Computed values

| Formula | Symmetry | System | Functional | Remark | Result |
|---|---|---|---|---|---|
| ScTiAg4 | P4/mmm | - | PET-OMat-S (machine-learned potential) | - | softest optical mode frequency at q = 0 (negative if unstable) 82.66 1/cm |
| Hg₃SeTe₂ | I-4m2, tetragonal | at 4 GPa | Stillinger-Weber (force field) | - | softest optical mode frequency at q = 0 (negative if unstable) 44.97 1/cm |
| β-manganese pyrovanadate | C2/m, monoclinic | - | GGA-PBEsol | doubtful: it relaxed to a cell whose proportions differ from the given one's by over 8% | softest optical mode frequency at q = 0 (negative if unstable) 95.43 1/cm |
| BaLaPSe | R3m | - | GGA-PBEsol | - | softest optical mode frequency at q = 0 (negative if unstable) 80.98 1/cm |
| GePbTm₃ | Pm-3m, cubic | - | PET-OMat-S (machine-learned potential) | - | softest optical mode frequency at q = 0 (negative if unstable) 27.90 1/cm |
| Cd₉Li | Pmmm, orthorhombic | - | PET-MAD-S 1.6 (machine-learned potential) | - | softest optical mode frequency at q = 0 (negative if unstable) 20.97 1/cm |
| Bi₂ClGdO₄ | P4/mmm, tetragonal | (001) biaxial strain, ε∥ = -3%, ε⊥ = 0 | HSE | - | softest optical mode frequency at q = 0 (negative if unstable) 63.14 1/cm |
| AgHfMgZr | P4mm, tetragonal | - | GGA-PBEsol | - | softest optical mode frequency at q = 0 (negative if unstable) 97.82 1/cm; reflectance at 589 nm 61.54 %; real refractive index (589 nm) 2.838; optical extinction coefficient at a wavelength of 589 nm 3.846; real refractive index (193 nm) 1.177; optical extinction coefficient at a wavelength of 193 nm 1.942 |
| CuMn₂Zr₃ | Cmmm, orthorhombic | - | PET-OMat-S (machine-learned potential) | - | softest optical mode frequency at q = 0 (negative if unstable) 75.75 1/cm |
| AlFeRh₂ | P4/mmm, tetragonal | - | GGA-PBEsol | - | softest optical mode frequency at q = 0 (negative if unstable) 146.9 1/cm |
| CClN | R3m | - | rVV10 | - | softest optical mode frequency at q = 0 (negative if unstable) 136.1 1/cm |
| Mo₂Ti | Fd-3m, cubic | - | EAM (force field) | - | softest optical mode frequency at q = 0 (negative if unstable) 88.35 1/cm |
| Al₄CoIr₅ | P4/mmm, tetragonal | - | PET-OMat-S (machine-learned potential) | - | softest optical mode frequency at q = 0 (negative if unstable) 63.01 1/cm |
| CaP₂SrZn | Cmc2₁, orthorhombic | - | GGA-PBEsol | - | softest optical mode frequency at q = 0 (negative if unstable) 89.20 1/cm |
| Cd₃Tm | Pm-3m, cubic | - | PBEsol+U | - | softest optical mode frequency at q = 0 (negative if unstable) 63.69 1/cm |
| Au₂Ga | Fm-3m, cubic | - | AM05 | - | softest optical mode frequency at q = 0 (negative if unstable) 92.58 1/cm |
| TaFe4Au | F-43m | - | r²SCAN | doubtful | softest optical mode frequency at q = 0 (negative if unstable) 111.1 1/cm |
| Co₇Ir₂Ni | P3m1, trigonal | - | PET-OMat-S (machine-learned potential) | - | softest optical mode frequency at q = 0 (negative if unstable) 41.14 1/cm |
| Al₅Co | P-3m1, trigonal | - | PET-OMat-S (machine-learned potential) | - | softest optical mode frequency at q = 0 (negative if unstable) 62.99 1/cm |
| double perovskite Ba₂O₆UZn | - | biaxially strained by +3% in the (001) plane | GGA-PBEsol | - | softest optical mode frequency at q = 0 (negative if unstable) -86.10 1/cm; direction-averaged optical dielectric constant 4.883; n∞ (orientational average) 2.210 |
| Tl3ClBr2 | P-3m1 | - | HSEsol+SOC | - | softest optical mode frequency at q = 0 (negative if unstable) 28.36 1/cm |
| Mg2CdHg3O6 | C2/m | - | MACE-MPA-0 (machine-learned potential) | - | softest optical mode frequency at q = 0 (negative if unstable) 64.40 1/cm |
| Cu₂GaInS₄ | I-42m, tetragonal | - | GGA-PBEsol | - | softest optical mode frequency at q = 0 (negative if unstable) 69.20 1/cm |
| Ga₃In₃PSb₅ | Pm, monoclinic | - | PET-MAD-S 1.6 (machine-learned potential) | - | softest optical mode frequency at q = 0 (negative if unstable) 38.34 1/cm |